model 4 of the polar SiO2/4H-SiC interfaces, C dangling bond (backed by three Si) (charge 0; spin moment 1 μB; 1.0 Å into the 4H-SiC from the interface at the C face (000-1) of 4H-SiC; nearest its centre are C at 0.0 Å, Si at 1.8 Å and Si at 1.8 Å) in a stack by PBEsol on HSE06 geometries (remark: atoms' shifts narrowly missed their lab check; one small model of the interface) -> defect-induced C 1s core-level binding-energy shift without final-state effects, for an individual atom 0.0 Å from the defect centre 0.44 eV, defect-induced Si 2p XPS binding energy shift in the initial-state approximation, averaged over the 2 atoms forming the lower-valued of 2 sets located 1.8 Å from the center of the defect -0.07 eV, defect-induced Si 2p XPS binding energy shift in the initial-state approximation for the one atom of the higher-valued of 2 types located 1.8 Å from the center of the defect 0.00 eV, mean initial-state C 1s core-electron binding energy shift (ΔCEBE) induced by the defect on 2 atoms lying 2.9 Å from its centre 0.08 eV, defect-induced Si 2p core-level binding-energy shift without final-state effects, for an individual atom 2.9 Å from the defect centre 0.03 eV, mean initial-state C 1s core-electron binding energy shift (ΔCEBE) induced by the defect on 2 atoms lying 3.0 Å from its centre -0.03 eV